When the (010) face of Hf5C4N [Immm] (film 6.9 angstroms in thickness) is calculated with DFT (PBEsol), the density of states within about 0.2 eV of the Fermi level is 0.166 states/eV per atom.

We ran DFT (PBEsol) on the (11-20) face of Ni3Pd [R-3m] (film 6.4 angstroms in thickness) and found that its density of states within about 0.2 eV of the Fermi level is 1.711 states/eV per atom, its spin polarisation near the Fermi level is -75.90 % and its largest spin moment on one atom is 0.834 μB.

When the (010) face of Mo3Nb2Si10 [Fmmm] (film 8.0 angstroms in thickness) is calculated with r2SCAN+SOC, the density of states within about 0.2 eV of the Fermi level is 0.427 states/eV per atom.

When the (100) face of Ga2Mg4Sr [Cmmm] (film 4.5 angstroms in thickness) is calculated with DFT (PBEsol) (remark: doubtful), the density of states within about 0.2 eV of the Fermi level is 0.653 states/eV per atom.

We ran r2SCAN meta-GGA on the (10-10) face of BiCuCa [P-62m] (film 6.2 angstroms in thickness) (remark: doubtful) and found that its density of states within about 0.2 eV of the Fermi level is 0.038 states/eV per atom.

We ran r2SCAN meta-GGA on RhRu5 [Cm] and found that its density of states within about 0.2 eV of the Fermi level is 0.828 states/eV per atom.

When the (11-20) surface of In2PAs [P-6m2] (5.8 Å film) is calculated with DFT (PBEsol) (remark: doubtful), the density of states within about 0.2 eV of the Fermi level is 0.522 states/eV per atom.

We ran r2SCAN meta-GGA on the (110) face of Mo9W [P4/mmm] (film 8.9 angstroms in thickness) (remark: doubtful) and found that its density of states within about 0.2 eV of the Fermi level is 0.857 states/eV per atom.